Calculations on Ba replacing La (BaLa) in LaIr₂Zn₂B in P4/mmm (1 of 4 replaced) with DFT-PBEsol yield a density of states within about 0.4 eV of the Fermi level of 0.313 states/eV per atom.
Calculations on Fe replacing Pt (FePt) (next to 8 Nb and 4 Pt) in Nb₂Pt₃ in C2/m (1 of 21 replaced) with r²SCAN+rVV10 yield a density of states within about 0.4 eV of the Fermi level of 0.636 states/eV per atom.